Q: What does r²SCAN+D4 give for RbCaCl3 (1 0 0) (No. 127) (d_slab = 11.1 Å)?
A: The EA is 1.8 eV.

Task: estimate the GGA-PBEsol result for a neutral Te self-interstitial in AgAlSiTe4 (No. 82) (35-atom cell, chemical potentials of the pure elements).
Answer: E_form 2.0 eV

Task: estimate the HSE result for ordered Ta0.5Nb0.5P (0 1 0) (No. 7) (d_slab = 14.1 Å).
Answer: EA 3.8 eV

Q: What does HLE16 give for CuAlSSe (0 1 0) (No. 9) (d_slab = 15.3 Å)?
A: The IP is 7.1 eV.

Q: What does GGA-PBEsol give for Y4ZnGa3 (No. 44)?
A: The formation energy per atom is -0.6 eV/atom.

Task: estimate the r²SCAN result for BaEuTi2O5 (I4mm).
Answer: net magnetization 0.8 μB per atom

Q: What does GGA-PBEsol give for a neutral Mn vacancy in Li2MnF5 (C2/c) (32-atom cell)?
A: The total spin magnetic moment of the cell is 3 Bohr magnetons and the largest local magnetic moment (spin contribution) is 2.440 Bohr magnetons.

Task: estimate the r²SCAN+rVV10 result for Ca2HfPbO6 (No. 14) (remark: doubtful).
Answer: harmonic mean of the directional hole effective masses 1.259 m₀